Calculated properties

NbNiSi [Pnma, orthorhombic] / vdW-DF-cx (remark: doubtful: it includes the strain energy of another functional's geometry) / ΔE_f: -0.8 eV per atom